First-principles data

Q: What does r2SCAN+rVV10 give for magnetite (Fe₃O₄) in Fd-3m?
A: The electronic density of states near the Fermi level (within about 0.4 eV) is 0.467 states/eV per atom and the spin polarization P close to the Fermi level is -99.85 %.

Task: estimate the HSE06 result for CuMnPt₈ in P4/m (remark: not the ground state).
Answer: electronic density of states near the Fermi level (within about 0.4 eV) 0.466 states/eV per atom, spin polarization P close to the Fermi level -23.57 % and largest on-site spin moment 4.269 μB

Task: estimate the LAK result for TaVIr10 in C2/m.
Answer: electronic density of states near the Fermi level (within about 0.4 eV) 0.635 states/eV per atom

Q: What does HISS give for Pt2Si in I4/mmm?
A: The electronic density of states near the Fermi level (within about 0.4 eV) is 0.194 states/eV per atom.

Q: What does SCAN give for C₅GeSi₅Sn in P3m1?
A: The electronic density of states near the Fermi level (within about 0.4 eV) is 0.103 states/eV per atom.

Task: estimate the vdW-DF3-opt2 result for MnP-type AsRh.
Answer: electronic density of states near the Fermi level (within about 0.4 eV) 0.493 states/eV per atom

Q: What does AM05 give for FePt₂ in C2/m?
A: The electronic density of states near the Fermi level (within about 0.4 eV) is 0.867 states/eV per atom, the spin polarization P close to the Fermi level is -14.56 % and the largest on-site spin moment is 2.922 μB.

Q: What does r2SCAN give for RuTa in Cmmm?
A: The electronic density of states near the Fermi level (within about 0.4 eV) is 0.767 states/eV per atom.

Task: estimate the PBEsol result for GeMgSe₃ in R-3.
Answer: electronic density of states near the Fermi level (within about 0.4 eV) 0.247 states/eV per atom

Task: estimate the HISS result for Au₄BaLaPd₆ in Immm.
Answer: electronic density of states near the Fermi level (within about 0.4 eV) 0.212 states/eV per atom

Q: What does TM give for Mo₃Nb₂Ta in P2/m?
A: The electronic density of states near the Fermi level (within about 0.4 eV) is 0.758 states/eV per atom.

Q: What does HSE06 give for Sc6Bi4SeS in C2/m?
A: The electronic density of states near the Fermi level (within about 0.4 eV) is 0.346 states/eV per atom and the highest Γ-point phonon frequency of the simulation cell is 263.5 cm-1.

Task: estimate the HSE06 result for BiO₁₂Y₆ in R-3 (-2.4% uniaxial deformation along [0001], cell otherwise fixed).
Answer: electronic density of states near the Fermi level (within about 0.4 eV) 0.448 states/eV per atom, elastic strain energy 6.852 meV/atom and axial stress under uniaxial loading (tensile positive) -6.773 GPa

Q: What does PBEsol give for Lu₃O₁₂Sc₃Ta in R3 (remark: doubtful: the average over energy may be far from the value at the Fermi level itself, and can even change the other way)?
A: The electronic density of states near the Fermi level (within about 0.4 eV) is 0.536 states/eV per atom.

Q: What does SOGGA11 give for Ge₂Se in P2₁/m?
A: The electronic density of states near the Fermi level (within about 0.4 eV) is 0.131 states/eV per atom.

Q: What does PBEsol give for Al₆Cu₂PtRu₃ in I4mm?
A: The electronic density of states near the Fermi level (within about 0.4 eV) is 0.319 states/eV per atom and the highest Γ-point phonon frequency of the simulation cell is 402.0 cm-1.

Q: What does r2SCAN give for Al₂Cd₃Si₂Sr₂Zn in C2?
A: The electronic density of states near the Fermi level (within about 0.4 eV) is 0.231 states/eV per atom.

Q: What does HSE06 give for S₂Sn₂Te in C2/m?
A: The electronic density of states near the Fermi level (within about 0.4 eV) is 0.383 states/eV per atom.

Task: estimate the HSE03+SOC result for P₂S₃SeZr₄ in Pm.
Answer: electronic density of states near the Fermi level (within about 0.4 eV) 0.286 states/eV per atom

Q: What does LDA give for B₆Ni₅Pd in Cm?
A: The electronic density of states near the Fermi level (within about 0.4 eV) is 0.317 states/eV per atom.

Task: estimate the PBEsol result for AlCaGa₂Mg in F222.
Answer: electronic density of states near the Fermi level (within about 0.4 eV) 0.271 states/eV per atom

Q: What does r2SCAN give for Al₅Co₄Si₃ in P-43m?
A: The electronic density of states near the Fermi level (within about 0.4 eV) is 0.617 states/eV per atom, the isotropic shear modulus μ (Hill approximation) is 58.88 GPa, the E_VRH is 156.3 GPa, the highest Γ-point phonon frequency of the simulation cell is 364.9 cm-1, the mixing enthalpy with respect to Fm-3m CoSi₂ and Fm-3m CoAl₂ is -23.29 meV/atom and the isotropic Poisson ratio (VRH) is 0.327.

Task: estimate the r2SCAN result for B₄Ca₂Co₄NO in Cmmm.
Answer: electronic density of states near the Fermi level (within about 0.4 eV) 0.507 states/eV per atom

Task: estimate the LDA result for TiAsTe in C2/m.
Answer: electronic density of states near the Fermi level (within about 0.4 eV) 0.259 states/eV per atom

Q: What does LDA give for Ca₄NbP₆Ta in C2?
A: The electronic density of states near the Fermi level (within about 0.4 eV) is 0.185 states/eV per atom.

Task: estimate the PBEsol result for LaPd₅Sn₂ in I4/mmm.
Answer: electronic density of states near the Fermi level (within about 0.4 eV) 0.356 states/eV per atom, isotropic shear modulus μ (Hill approximation) 32.08 GPa, E_VRH 89.00 GPa, highest Γ-point phonon frequency of the simulation cell 189.3 cm-1, isotropic Poisson ratio (VRH) 0.387 and speed of sound (longitudinal, polycrystalline) 4.073 km/s

Q: What does r2SCAN give for Ir6Zn3Al2Ga in Immm?
A: The electronic density of states near the Fermi level (within about 0.4 eV) is 0.266 states/eV per atom, the highest Γ-point phonon frequency of the simulation cell is 329.3 cm-1 and the mixing enthalpy with respect to Fm-3m Ir₂ZnGa and Fm-3m Ir₂ZnAl is -1.623 meV/atom.

Task: estimate the r2SCAN result for Sc3HfZr2Ni6 in C2/m.
Answer: electronic density of states near the Fermi level (within about 0.4 eV) 0.783 states/eV per atom

Task: estimate the rev-vdW-DF2 result for HfZnAl2 in Cmmm.
Answer: electronic density of states near the Fermi level (within about 0.4 eV) 0.275 states/eV per atom

Q: What does r2SCAN give for HfMoN₃Ti in P-3m1?
A: The electronic density of states near the Fermi level (within about 0.4 eV) is 0.481 states/eV per atom.

Q: What does rev-vdW-DF2 give for RuTa₂W₂ in P-1?
A: The electronic density of states near the Fermi level (within about 0.4 eV) is 0.730 states/eV per atom.

Task: estimate the r2SCAN result for AgAl₄Cu in P4/mcc.
Answer: electronic density of states near the Fermi level (within about 0.4 eV) 0.302 states/eV per atom